{"formula": "Ta5Cr", "sg": "#123", "xc": "HSE12+SOC", "mean atomic volume [Å3/atom]": 17}